{"compound": "a free-standing (001) film of 6 cation layers cut from tetragonal (P42/nmc) ZrO2", "system": "indexed on a 3.6 × 3.6 × 5.2 Å cell, with 1 × (O replaced by 2 F) on each face per 26 Å² cell", "method": "r2SCAN on r2SCAN+rVV10 geometries", "remark": "not checked against measurements", "energy of the crystal that it was cut from relative to the bulk monoclinic (P21/c) phase [meV per cation]": 79.8}
{"compound": "isolated slab with 6 metal-atom layers built from bulk ferroelectric Pca21 Hf₀.₅Zr₀.₅O₂ in the (001) orientation", "system": "polar along c, alternating Hf/Zr cation planes, 26 Å² surface cell with 1 NH₃ added per face, faces named after the polarization direction as cut", "method": "LDA on r2SCAN+rVV10 geometries", "remark": "not checked against measurements", "energy of the crystal that it was cut from relative to the bulk monoclinic (P21/c) phase [meV per cation]": 43.9}
{"compound": "unsupported (110) nanosheet comprising 2 cationic layers of t-HfO₂ (P42/nmc)", "system": "planes indexed in a 3.6 Å × 3.6 Å × 5.2 Å cell, no surface passivation, after symmetry-constrained in-plane cell relaxation, using pre-relaxation areas", "method": "HSE06 on r2SCAN+rVV10 geometries", "remark": "not checked against measurements", "energy of the crystal that it was cut from relative to the bulk monoclinic (P21/c) phase [meV per cation]": 154.7}